ordered In0.5Ga0.5Se [#6], two-dimensional crystal, 2 layers by PBE+D3(BJ) => conduction band minimum below the vacuum level 4.38 eV
PtCuAl3 [#156], nickel dopant on a copper site (Ni_Cu), 1 in 6 by MACE-MPA-0 (machine-learned potential) => ΔE_sub -0.98 eV
ordered MoS1.25Se0.75 [#156], neutral missing sulfur atom (v_S) (site 4 of 5), 36-atom cell, from the pure elements by PBE+D3(BJ) => formation enthalpy 3.36 eV
NbC (niobium carbide) [#194], (10-10) surface, 12.8 Å film by PET-MAD-S 1.6 (machine-learned potential) => surface energy 2.31 J/m² [measured: NbC (Fm-3m): mean surface energy = 2.35 J/m²]
MoGeSi [#43] by LDA (remark: doubtful: it includes the strain energy of another functional's geometry) => formation energy per atom -0.29 eV/atom
ordered In0.5Ga0.25Al0.25N [#156], neutral gallium-on-indium antisite defect (Ga_In) (site 2 of 2), 32-atom cell, from the pure elements by SevenNet-0 (machine-learned potential) => formation enthalpy -1.21 eV
Pt2AgCu3(010) slab [#38], 3.7 Å film by PBEsol => surface energy 1.74 J/m²
Cu5Zn2 [#12] by PBEsol => volume per atom 11.9 Å³ per atom
Zn8SeS6O [#216] by MACE-MPA-0 (machine-learned potential) => Hill shear modulus 30.42 GPa, Young's modulus (Voigt–Reuss–Hill average) 79.60 GPa, maximum zone-centre vibrational frequency of the computational cell 370.6 cm-1, ΔE_mix vs. P-43m Zn4SeS3 and P-43m Zn4S3O 21.97 meV/atom, isotropic Poisson ratio (VRH) 0.308, longitudinal sound velocity vl (polycrystalline) 5.041 km s⁻¹
AlBN2(11-20) slab [#160], 4.3 Å film by PET-MAD-S 1.6+D3(BJ) (machine-learned potential) => surface energy 1.93 J/m²
Sb2STe2 [#160], two-dimensional crystal, 2 layers by PBE+D3(BJ) => average nearest-neighbor distance ⟨dNN⟩ 2.899 Å, geometric thickness (center to center of the outermost atoms) 16.83 Å, average spacing between neighboring layers 9.694 Å
ordered Hf0.5Ti0.5O2 [#7] by HSEsol => computed lowest direct band-gap energy E_dir 4.669 eV
B1 potassium fluoride(001) slab, 5.3 Å film by PBEsol => surface energy 0.19 J/m²
Li4TaBiNbVO12 [R3] by MACE-MPA-0 (machine-learned potential) => bulk modulus B 100 GPa
CaMgGe4O10 [#1] by MACE-MPA-0 (machine-learned potential) => volume per atom 11.4 Å³ per atom
Ta2Se5 [Pbam], neutral Ta interstitial, 28-atom cell by revTPSS => computed E_gap (HOMO-LUMO) 0.000 eV
zinc-blende germanium carbide [#216] by PET-OMat-S (machine-learned potential) => bulk modulus B 163 GPa
Al6SbP2As3 [P31m] by PBEsol => formation energy per atom -0.42 eV/atom
CuAu-ordered GaAlAs2 [P-4m2], In substituting for Ga, 1 in 8 by mBJ => computed largest spacing between adjacent energy levels near the Fermi level 1.798 eV, computed E_gap (HOMO-LUMO) 1.798 eV
CoNiSi4 [R-3m], (10-10) surface, 5.4 Å film by r²SCAN => DOS within ~0.2 eV of EF 0.403 states/eV per atom
ordered In0.5Ga0.25Al0.25Sb [#6], neutral missing aluminum atom (v_Al), 32-atom cell, from the pure elements by PET-MAD-S 1.6+D3(BJ) (machine-learned potential) => formation enthalpy 2.45 eV
ordered Mg0.5Zn1.5Sn0.5Si0.5O4 [#160] by PBEsol => electron band mass 0.26 m0
Pt (platinum) by r2SCAN+rVV10 => DOS within ~0.2 eV of EF 1.701 states/eV per atom, mean magnitude of the group velocity on the Fermi surface 4.408 10⁵ m/s
CoFe, (010)-cut slab, about 10 Å thick ({110} on the underlying cubic axes), with Ru for the outermost Fe by PW91 => computed electronic band gap 0.00 eV
RhCoPt2(010) slab [#12], 4.0 Å film by PBEsol => electron work function 5.04 eV
ZrPtSi(110) slab [#216], 6.4 Å film by PET-OMat-S+D3(BJ) (machine-learned potential) => surface energy 2.36 J/m²
In3P2As [#156], silicon dopant on a phosphorus site (Si_P) (site 2 of 2), 1 in 8 by LDA (remark: doubtful) => total spin moment ms of the cell 0.000 μB, maximum spin magnetic moment on a single atom 0.000 μB
ordered In0.75Ga0.25Se [#156], neutral missing gallium atom (v_Ga) (site 2 of 2), 48-atom cell by PBE+D3(BJ) => mean outward displacement of first-shell atoms from the defect site -0.560 Å, maximum displacement of a host atom from its unrelaxed position 1.234 Å
Al2GaSe2S, two-dimensional crystal by PBE0@PBE => conduction band minimum below the vacuum level 3.28 eV
B2 ruthenium aluminide(110) slab, 10.5 Å film by WC => DOS within ~0.2 eV of EF 0.967 states/eV per atom
GeSi3C3Sn [#156], neutral missing silicon atom (v_Si) (site 3 of 3), 32-atom cell, from the pure elements by PBE (remark: doubtful: it includes the strain energy of another functional's geometry) => formation enthalpy 3.84 eV
HfTa4C5 (tetratantalum hafnium pentacarbide) [#12] by PET-OMAD-S (machine-learned potential) => formation energy per atom -0.78 eV/atom